Computed values

Ni at the (11-23)[1-100] symmetric tilt grain boundary in hcp Ru, substituting for Ru 3.1 Å from the boundary plane, one solute atom per 0.83 nm² by r2SCAN meta-GGA (remark: this method missed its lab check) → segregation energy from a substitutional site in bulk Ru (negative if bound) -0.20 eV